First-principles data

According to PBEsol ΔSCF on r2SCAN geometries, a Sn–vacancy defect pair (Sn_Ga–V_Zn) in IGZO (InGaZnO4) in P2/m (Ga and Zn ordered in rows, charge -1, atom: O with 2 Ga at 1.83 to 1.84 Å and 1 Zn at 2.12 Å, 2.1 Å from the defect) (remark: such values missed their lab check) has an O 1s core-level shift relative to the same site in the perfect crystal of -1.08 eV and an O 1s binding energy minus its site-averaged value in the defect-free lattice of -0.82 eV.